First-principles data

compound	system	theory	remark	mean energy of the third-lowest majority-spin Ti d conduction-band level relative to the VBM [eV]	bottom of the third-lowest majority-spin Ti d level in the conduction band (above the valence band edge) [eV]	top of the third-lowest majority-spin Ti d level in the conduction band (above the valence band edge) [eV]	third-lowest majority-spin Ti-d level occupancy in the conduction band [%]	share on Ti of the third-lowest majority-spin Ti d level in the conduction band [%]
InGaZnO4 (R3m) with Ti on 25% of the Zn sites (3.1×10²¹ cm⁻³)	crystal with Ga and Zn in separate layers, periodic array of neutral dopants, at the undoped r2SCAN lattice, site symmetry m, no spin-orbit coupling	LAK on r2SCAN geometries	not checked against measurements; another form is close in energy, and other methods may prefer it; the valence band edge is ill-defined	4.25	4.05	4.45	0.0	76
GaN (P63mc) with Ti on 6.25% of the Ga sites (2.7×10²¹ cm⁻³)	periodic array of neutral dopants, at the undoped r2SCAN lattice, site symmetry m, no spin-orbit coupling	TASK on r2SCAN geometries	not checked against measurements; another form is close in energy, and other methods may prefer it; dopant states pin the Fermi level, so the carrier count is an estimate	5.15	4.61	5.66	0.0	62